First-principles data

α-cristobalite SiO$_2$(101) with a single-silanol density of 4.9 nm⁻², band of the Si-O stretch of OH bonded to Si (one mode per cell) at the reacting site before the step O-HfCl(OH)2* + H2O → O-Hf(OH)3* + HCl (earlier: HfCl4 binds at O-H and loses Cl as HCl, then H2O replaces the grafted group's Cl with OH, releasing HCl (twice)), 1.6 nm² cell by rev-vdW-DF2 => average length of the stretching bonds 1.629 Å
β-Si$_3$N$_4$(0001) with surface densities of 6.0 nm⁻² for NH$_2$ and 6.0 nm⁻² for NH, band of the antisymmetric C-H stretch of CH3 bonded to C (4 modes per cell) at the reacting site after the step Ru(dmbd)(CO)3 → Ru(dmbd)(CO)2* + CO (dmbd = 2,3-dimethylbutadiene), 1.5 nm² cell by DFT (PBEsol) (remark: the product may have lower forms) => average length of the stretching bonds 1.103 Å
Si(001)-2×1 surface without adsorbates, band of the Ge-H stretch of GeH2 bonded to Ge (the lower in wavenumber of 2 such; one mode per cell) at the reacting site after the step Ge2H6(g) → Ge2H5* + H* (at the two atoms of one dimer (bare Si and bare Ge)), 2.4 nm² cell by DFT (PBEsol) (remark: the product may have lower forms) => average length of the stretching bonds 1.549 Å